Calculated properties

At the PBEsol level, Mg3Zr2Hf (space group I4/mmm) shows a mean atomic volume of 21 Å³ per atom.
According to r2SCAN, CoFe3N4 (space group P-43m) ((001) biaxial strain, ε∥ = +1.5%, ε⊥ = 0) (remark: doubtful) has a strain energy per atom of 7.725 meV per atom.
At the r²SCAN+D3(BJ) level, C28H26N4S4 (space group P-1) (under 4.5 GPa) shows a longest S bond length in the first coordination shell of 1.745 angstrom and a volume change of -18.16 %.
According to PBEsol+DMFT, Sn2MoS4Se2 (space group C2/m) (ε_biax = +1% in the (001) plane) has a largest local d moment surviving at long times in the paramagnet of 1.431 Bohr magnetons and a largest instantaneous d-shell magnetic moment of 2.194 Bohr magnetons.
According to PBEsol, ordered PbS0.25Te0.75 (space group R-3m) (ε_biax = +3% in the (0001) plane) has a strain energy per atom of 10.84 meV per atom and a mean biaxial stress (tension positive) of 1.807 GPa.
According to MACE-MPA-0 (machine-learned potential), Zr3MnPd4 (space group P4/mmm) has a mean atomic volume of 18 Å³ per atom.
At the rev-vdW-DF2 level, SbAs3Se6 (space group P2_1/m) shows an electron effective mass of 0.20 m_0.
At the PBEsol level, AuAg2SnBi (space group P3m1) (remark: without LO-TO splitting) shows a highest Γ-point phonon frequency of 140 cm^-1.
At the PBEsol level, CsS3I (space group R3m) shows a formation energy of -0.4 eV per atom.
According to PBEsol, HfBaAs2O8 (space group P-3m1) (in the unit cell of BaHfP2O8) (remark: doubtful: two programs disagree under PBEsol) has a hole effective mass (harmonic mean over directions) of 2.820 m_0.
According to HSE06+D3(BJ), C18H10Br2N2O4 (space group P2_1/c) has a calculated VBM–CBM gap of 2.3 eV.
According to SevenNet-l3i5 (machine-learned potential), AgCNSe (space group Pnnm) (ε_biax = -1.2% in the (010) plane) has a mean atomic volume of 24 Å³ per atom.
At the SCAN level, HgCd2Mg3Se6 (space group P3m1) (under 2 GPa) shows a hole effective mass (harmonic mean over directions) of 0.353 m_0.
At the r2SCAN level, ZrVCu2Si4 (space group P4mm) shows a wavenumber of the lowest-lying optical phonon at the Brillouin zone centre (negative if imaginary) of 140.3 cm^-1.
At the SevenNet-0 (machine-learned potential) level, Al2Sc2B3N7 (space group Imm2) (remark: without LO-TO splitting) shows a highest Γ-point phonon frequency of 948 cm^-1.
At the HSE06 level, SnIn3Au12 (space group P4/mmm) shows a calculated VBM–CBM gap of 0.0 eV.